{"compound": "HfZrMoPt", "space_group": "P4mm", "method": "r2SCAN meta-GGA", "mean Bader charge (Hf) [e]": 1.39, "mean Bader charge (Zr) [e]": 1.38, "mean Bader charge (Mo) [e]": -1.05, "mean Bader charge (Pt) [e]": -1.72}
{"compound": "bismuth scandate", "space_group": "C2/m", "method": "r2SCAN meta-GGA", "mean Bader charge (Bi) [e]": 1.89, "mean Bader charge (Sc) [e]": 2.10, "mean Bader charge (O) [e]": -1.33}
{"compound": "ordered Na1.5Li0.5BeH4", "space_group": "P-3m1", "method": "r2SCAN meta-GGA", "mean Bader charge (Na) [e]": 0.87, "mean Bader charge (Li) [e]": 0.88, "mean Bader charge (Be) [e]": 1.61, "mean Bader charge (H) [e]": -0.84}
{"compound": "BiSeCl", "space_group": "Pnma", "method": "r²SCAN+rVV10", "mean Bader charge (Bi) [e]": 1.34, "mean Bader charge (Se) [e]": -0.67, "mean Bader charge (Cl) [e]": -0.67}